Simulation summary

Crystal; Space group; System; Method; G [GPa]; Young's modulus [GPa]
orthorhombic NaOCN; Fdd2; -; DFT (PBE); 5.9; 15
rhombohedral Sc3Pt4In; R-3m; -; r2SCAN meta-GGA; 31; 88
tetragonal Ni2Pt2Cd; I4/mmm; -; r2SCAN meta-GGA; 58; 159
Heusler Ru2ZrSn; -; -; r2SCAN meta-GGA; 115; 291
hexagonal LuCoNi2B2; P6/mmm; -; r2SCAN meta-GGA; 135; 336
rhombohedral Sr2BN2Br; R-3m; -; r2SCAN meta-GGA; 17; 46
orthorhombic BaB2Se6; Cmce; -; r2SCAN meta-GGA; 12; 31
orthorhombic ReFeB; Pnma; spin polarization neglected; r2SCAN meta-GGA; 178; 462
monoclinic Li2MgTa2O7; Cm; -; r2SCAN meta-GGA; 69; 175
Ti3TaP4; R3m; -; r2SCAN meta-GGA; 103; 253
tetragonal NaIrSn4; I4/mcm; -; r2SCAN meta-GGA; 27; 63
tetragonal VMnSi4; P4/mmm; -; DFT (PBE); 135; 324